DFT results

DFT-PBE run on W3Zr2N5 (R-3m, #166), in the unit cell of Nb3Zr2N5 finished: ⟨d_NN⟩ = 2.209 angstrom, average W-site bond length (6 nearest neighbors) = 2.220 angstrom
DFT-PBE run on Li3PS2Se2 (Fmm2), -4.5% uniaxial strain along [001], other dimensions held finished: ⟨d_NN⟩ = 2.267 angstrom, min. P–1NN distance = 2.067 angstrom, longest center-to-vertex distance in the P coordination polyhedron = 2.224 angstrom
DFT-PBE run on CdZn3O4 (Amm2), on the lattice of MgZn3O4 finished: ⟨d_NN⟩ = 1.970 angstrom, average Cd-site bond length (4 nearest neighbors) = 2.130 angstrom
DFT-PBEsol run on TiTa (Cmmm), -2.4% uniaxial strain along [100], other dimensions held finished: ⟨d_NN⟩ = 2.785 angstrom, min. Ti–1NN distance = 2.785 angstrom, longest center-to-vertex distance in the Ti coordination polyhedron = 2.786 angstrom
DFT-PBE run on Cs2ZrWCl6 (P-3m1, #164), in the unit cell of Cs2TiWCl6 finished: ⟨d_NN⟩ = 2.746 angstrom, average Zr-site bond length (8 nearest neighbors) = 2.629 angstrom
DFT-r2SCAN run on wurtzite indium arsenide (P6_3mc, #186), in the unit cell of InP finished: ⟨d_NN⟩ = 2.555 angstrom, average As-site bond length (4 nearest neighbors) = 2.556 angstrom
DFT-PBE run on InGa3O6 (R3, #146), in the unit cell of InAl3O6 finished: ⟨d_NN⟩ = 1.912 angstrom, average Ga-site bond length (6 nearest neighbors) = 1.969 angstrom
DFT-PBE run on nickel arsenide (P6_3/mmc, #194), in the unit cell of MnAs finished: ⟨d_NN⟩ = 2.524 angstrom, average Ni-site bond length (8 nearest neighbors) = 2.581 angstrom
PBE+D3(BJ) run on WVS2Te2 (P-6m2, #187), in the unit cell of WMoS2Te2 finished: ⟨d_NN⟩ = 2.550 angstrom, average V-site bond length (6 nearest neighbors) = 2.658 angstrom
DFT-PBE run on molybdenum dibromide dioxide, freestanding sheet, under an in-plane biaxial strain of -0.5% finished: ⟨d_NN⟩ = 2.034 angstrom, height difference Δz between the highest and lowest atoms = 4.851 angstrom
DFT-PBE run on Ge3Si3N8 (R-3m), +1.5% biaxial strain in the (0001) plane, other dimensions held finished: ⟨d_NN⟩ = 1.928 angstrom, min. Ge–1NN distance = 1.920 angstrom, longest center-to-vertex distance in the Ge coordination polyhedron = 1.997 angstrom
DFT-PBEsol run on TiV2NbO8 (Immm, #71), shear strain of +0.75% between the [100] and [001] directions finished: ⟨d_NN⟩ = 1.944 angstrom, min. Ti–1NN distance = 1.953 angstrom, longest center-to-vertex distance in the Ti coordination polyhedron = 1.968 angstrom